DFT results

Q: What does HSE give for a manganese-for-germanium substitution (Mn<sub>Ge</sub>) in tetragonal BeCdGe<sub>2</sub>P<sub>4</sub> (space group I-4) (Wyckoff 2d, x = 0, y = 0.5, z = 0.75)?
A: The charge-state transition level (0/1-) referenced to the VBM is 0.77 eV, the charge-state transition level (0/1-) under the CBM is 0.95 eV, the charge-state transition level (1-/2-) referenced to the VBM is 1.28 eV and the charge-state transition level (1-/2-) under the CBM is 0.44 eV.

Task: estimate the HSE result for a missing silver atom (V<sub>Ag</sub>) in orthorhombic Ag<sub>2</sub>SnTeS<sub>2</sub> (space group Imm2).
Answer: charge-state transition level (0/1-) referenced to the VBM 0.04 eV and charge-state transition level (0/1-) under the CBM 0.90 eV

Task: estimate the r²SCAN+rVV10 with HSE06 band edges result for Nb on Ag's site in Ag3NbSe2S2 (space group Cmm2) (site 2a at 0 0 0).
Answer: charge-state transition level (1+/0) referenced to the VBM 0.78 eV, charge-state transition level (1+/0) under the CBM 1.50 eV, charge-state transition level (0/1-) referenced to the VBM 1.95 eV and charge-state transition level (0/1-) under the CBM 0.33 eV

Q: What does r²SCAN with HSE06 band edges give for an aluminum-for-magnesium substitution (Al<sub>Mg</sub>) in monoclinic Bi<sub>6</sub>MgO<sub>8</sub>(SO<sub>4</sub>)<sub>2</sub> (space group C2)?
A: The charge-state transition level (1+/0) referenced to the VBM is 3.79 eV, the charge-state transition level (1+/0) under the CBM is 0.51 eV, the charge-state transition level (0/1-) referenced to the VBM is 3.92 eV and the charge-state transition level (0/1-) under the CBM is 0.38 eV.

Q: What does HSE give for Sr on Ga's site in Sr3Ga4O9 (space group P-1) (site 2i at 0.25 0.75 0.44)?
A: The charge-state transition level (3+/2+) referenced to the VBM is 0.17 eV, the charge-state transition level (3+/2+) under the CBM is 4.52 eV, the charge-state transition level (2+/1+) referenced to the VBM is 1.05 eV, the charge-state transition level (2+/1+) under the CBM is 3.64 eV, the charge-state transition level (1+/0) referenced to the VBM is 1.45 eV and the charge-state transition level (1+/0) under the CBM is 3.24 eV.

Task: estimate the HSE result for a strontium interstitial (Sr<sub>i</sub>) in orthorhombic Sr<sub>7</sub>GeN<sub>6</sub> (space group Pbcn) (remark: further charges may be stable).
Answer: charge-state transition level (2+/1+) referenced to the VBM 2.10 eV, charge-state transition level (2+/1+) under the CBM 0.05 eV, charge-state transition level (1+/0) referenced to the VBM 2.14 eV and charge-state transition level (1+/0) under the CBM 0.01 eV

Task: estimate the r²SCAN with HSE06 band edges result for antisite gallium on the strontium sublattice (Ga<sub>Sr</sub>) in monoclinic SrGa<sub>2</sub>O<sub>4</sub> (space group P2<sub>1</sub>/c) (Wyckoff position 4e at (0.46, 0.74, 0.15)).
Answer: charge-state transition level (1+/0) referenced to the VBM 3.55 eV, charge-state transition level (1+/0) under the CBM 1.38 eV, charge-state transition level (0/1-) referenced to the VBM 3.70 eV and charge-state transition level (0/1-) under the CBM 1.23 eV

Q: What does HSE give for a missing selenium atom (V<sub>Se</sub>) in monoclinic HgCd<sub>2</sub>Se<sub>3</sub> (space group Cc) (Wyckoff position 4a (0.37, 0.42, 0.12)) (remark: further charges may be stable)?
A: The charge-state transition level (2+/1+) referenced to the VBM is 0.91 eV, the charge-state transition level (2+/1+) under the CBM is 0.02 eV, the charge-state transition level (1+/0) referenced to the VBM is 0.94 eV and the charge-state transition level (1+/0) under the CBM is 0.00 eV.

Q: What does HSE give for C on N's site next to Si on N's site in β-Si3N4 (space group P63/m) (remark: the host may rearrange around C_N–Si_N(+4); C_N–Si_N(+4) may not be converged; the host may rearrange around C_N–Si_N(+2))?
A: The charge-state transition level (4+/2+) referenced to the VBM is 0.06 eV and the charge-state transition level (4+/2+) under the CBM is 5.72 eV.

Task: estimate the HSE result for a samarium-for-mercury substitution (Sm<sub>Hg</sub>) in orthorhombic HgCdS<sub>2</sub> (space group Pmn2<sub>1</sub>) (remark: 4f levels left out).
Answer: charge-state transition level (1+/0) referenced to the VBM 1.24 eV and charge-state transition level (1+/0) under the CBM 0.00 eV

Task: estimate the HSE result for Ge vacancy in Cd2GeP4 (space group Pnma) (remark: further charges may be stable).
Answer: charge-state transition level (2+/0) referenced to the VBM 0.39 eV and charge-state transition level (2+/0) under the CBM 0.88 eV

Task: estimate the PBE0 result for Al on Y's site in cubic Y2O3 (space group Ia-3).
Answer: charge-state transition level (2+/1+) referenced to the VBM 1.00 eV, charge-state transition level (1+/0) referenced to the VBM 1.25 eV and charge-state transition level (0/1-) referenced to the VBM 5.70 eV

Q: What does DD-RSH-CAM give for antisite tin on the selenium sublattice (Sn<sub>Se</sub>) in monoclinic SnSiSe<sub>3</sub> (space group P2<sub>1</sub>/c) (Wyckoff position 4e at (0.51, 0.72, 0.81)) (remark: further charges may be stable)?
A: The charge-state transition level (1+/0) referenced to the VBM is 0.48 eV, the charge-state transition level (1+/0) under the CBM is 1.90 eV, the charge-state transition level (0/1-) referenced to the VBM is 1.41 eV, the charge-state transition level (0/1-) under the CBM is 0.97 eV, the charge-state transition level (1-/2-) referenced to the VBM is 1.44 eV and the charge-state transition level (1-/2-) under the CBM is 0.94 eV.

Task: estimate the r²SCAN+rVV10 with HSE06 band edges result for interstitial hydrogen (H<sub>i</sub>) in monoclinic BiScS<sub>3</sub> (space group P2<sub>1</sub>/m).
Answer: charge-state transition level (1+/1-) referenced to the VBM 1.48 eV and charge-state transition level (1+/1-) under the CBM 0.33 eV

Task: estimate the DD-RSH-CAM result for a missing oxygen atom (V<sub>O</sub>) in celsian-type BaAl<sub>2</sub>Ge<sub>2</sub>O<sub>8</sub> (Wyckoff site 8f, x = 0.05, y = 0.12, z = 0.99) (remark: further charges may be stable).
Answer: charge-state transition level (2+/0) referenced to the VBM 4.48 eV and charge-state transition level (2+/0) under the CBM 4.10 eV

Q: What does HSE give for a barium-for-potassium substitution (Ba<sub>K</sub>) in hexagonal KAg<sub>5</sub>S<sub>3</sub> (space group P-62c) (Wyckoff position 2a (0, 0, 0))?
A: The charge-state transition level (1+/0) referenced to the VBM is 1.18 eV and the charge-state transition level (1+/0) under the CBM is 0.03 eV.

Task: estimate the DD-RSH-CAM result for a tin-for-indium substitution (Sn<sub>In</sub>) in orthorhombic CuInHfS<sub>4</sub> (space group Imma) (remark: further charges may be stable).
Answer: charge-state transition level (1+/1-) referenced to the VBM 1.50 eV and charge-state transition level (1+/1-) under the CBM 0.15 eV

Task: estimate the r²SCAN+rVV10 with HSE06 band edges result for a sulfur interstitial (S<sub>i</sub>) in orthorhombic Bi<sub>4</sub>Se<sub>3</sub>S<sub>3</sub> (space group Pmc2<sub>1</sub>) (remark: further charges may be stable).
Answer: charge-state transition level (0/2-) referenced to the VBM 1.35 eV and charge-state transition level (0/2-) under the CBM 0.33 eV

Q: What does HSE give for a missing nitrogen atom (V<sub>N</sub>) in cubic Zn<sub>4</sub>P<sub>6</sub>ON<sub>12</sub> (space group I-43m) (remark: further charges may be stable)?
A: The charge-state transition level (1+/1-) referenced to the VBM is 2.98 eV and the charge-state transition level (1+/1-) under the CBM is 1.65 eV.

Q: What does r²SCAN+rVV10 with HSE06 band edges give for N on Ge's site in Y4GeTe4 (space group C2/m)?
A: The charge-state transition level (1+/0) referenced to the VBM is 0.17 eV and the charge-state transition level (1+/0) under the CBM is 0.01 eV.

Task: estimate the PBE0 result for Si on Hf's site next to W on Hf's site in HfZrO4 (space group Pc) (an ordered alloy) (remark: some electrons of Si_Hf–W_Hf(-3) may be the host's own; some electrons of Si_Hf–W_Hf(-6) may be the host's own; Si_Hf–W_Hf(-6) may not be converged; the host may rearrange around Si_Hf–W_Hf(-6)).
Answer: charge-state transition level (3-/6-) referenced to the VBM 5.72 eV

Q: What does r²SCAN with HSE06 band edges give for interstitial tungsten (W<sub>i</sub>) in 4H-SiC (space group P6<sub>3</sub>mc)?
A: The charge-state transition level (1+/0) referenced to the VBM is 2.04 eV and the charge-state transition level (1+/0) under the CBM is 1.11 eV.

Task: estimate the HSE result for antisite yttrium on the niobium sublattice (Y<sub>Nb</sub>) in tetragonal YNbO<sub>4</sub> (space group I4<sub>1</sub>/a).
Answer: charge-state transition level (1+/0) referenced to the VBM 0.98 eV, charge-state transition level (1+/0) under the CBM 4.47 eV, charge-state transition level (0/2-) referenced to the VBM 1.21 eV and charge-state transition level (0/2-) under the CBM 4.25 eV

Task: estimate the HSE result for a sulfur interstitial (S<sub>i</sub>) in orthorhombic Ga<sub>5</sub>As<sub>3</sub>S<sub>3</sub> (space group Pmm2) (remark: further charges may be stable).
Answer: charge-state transition level (0/2-) referenced to the VBM 1.66 eV and charge-state transition level (0/2-) under the CBM 0.05 eV

Task: estimate the r²SCAN with HSE06 band edges result for a missing cadmium atom (V<sub>Cd</sub>) in tetragonal Mg<sub>6</sub>CdZnO<sub>8</sub> (space group P4/mmm) (remark: further charges may be stable).
Answer: charge-state transition level (1-/2-) referenced to the VBM 0.36 eV and charge-state transition level (1-/2-) under the CBM 2.60 eV

Task: estimate the HSE result for a silver interstitial (Ag<sub>i</sub>) in hexagonal BaAgSb (space group P6<sub>3</sub>/mmc).
Answer: charge-state transition level (1+/0) referenced to the VBM 0.51 eV and charge-state transition level (1+/0) under the CBM 0.00 eV

Q: What does r²SCAN+rVV10 with HSE06 band edges give for a missing terbium atom (V<sub>Tb</sub>) in orthorhombic Sr<sub>2</sub>TbAlSe<sub>5</sub> (space group Cmc2<sub>1</sub>) (remark: further charges may be stable; 4f levels left out)?
A: The charge-state transition level (3+/2+) referenced to the VBM is 0.23 eV, the charge-state transition level (3+/2+) under the CBM is 2.23 eV, the charge-state transition level (2+/1+) referenced to the VBM is 0.23 eV, the charge-state transition level (2+/1+) under the CBM is 2.23 eV, the charge-state transition level (1+/2-) referenced to the VBM is 0.94 eV and the charge-state transition level (1+/2-) under the CBM is 1.52 eV.

Q: What does r²SCAN with HSE06 band edges give for a missing oxygen atom (V<sub>O</sub>) in orthorhombic Ca<sub>2</sub>PdO<sub>4</sub> (space group Pbam) (4g site at (0.21, 0.05, 0)) (remark: further charges may be stable)?
A: The charge-state transition level (0/1-) referenced to the VBM is 1.65 eV, the charge-state transition level (0/1-) under the CBM is 0.79 eV, the charge-state transition level (1-/2-) referenced to the VBM is 2.33 eV and the charge-state transition level (1-/2-) under the CBM is 0.11 eV.

Task: estimate the HSE result for Sb on Al's site in GaAl4Sb5 (space group Imm2) (site 4d at 0 0.4 0.0).
Answer: charge-state transition level (2+/1+) referenced to the VBM 0.53 eV, charge-state transition level (2+/1+) under the CBM 1.07 eV, charge-state transition level (1+/0) referenced to the VBM 0.92 eV and charge-state transition level (1+/0) under the CBM 0.68 eV

Task: estimate the HSE result for a lithium-for-calcium substitution (Li<sub>Ca</sub>) in okayamalite (Ca<sub>2</sub>SiB<sub>2</sub>O<sub>7</sub>) (remark: further charges may be stable).
Answer: charge-state transition level (0/1-) referenced to the VBM 1.17 eV and charge-state transition level (0/1-) under the CBM 6.55 eV

Task: estimate the r²SCAN+rVV10 with HSE06 band edges result for a sulfur-for-arsenic substitution (S<sub>As</sub>) in orthorhombic RbGe<sub>3</sub>As<sub>3</sub> (space group Pnma) (on the 4c site with fractional coordinates (0.12, 0.25, 0.42)).
Answer: charge-state transition level (1+/1-) referenced to the VBM 0.73 eV and charge-state transition level (1+/1-) under the CBM 0.49 eV

As measured, ZnS (phase not stated) has a defect level above the valence band of 0.8 eV (for Ag, acceptor, approximate) and a defect level above the valence band of 720 meV (for Ag, acceptor).
Task: estimate the HSE result for a silver-for-zinc substitution (Ag<sub>Zn</sub>) in zinc blende ZnS.
Answer: charge-state transition level (1+/0) referenced to the VBM 0.03 eV, charge-state transition level (1+/0) under the CBM 3.34 eV, charge-state transition level (0/1-) referenced to the VBM 0.60 eV and charge-state transition level (0/1-) under the CBM 2.78 eV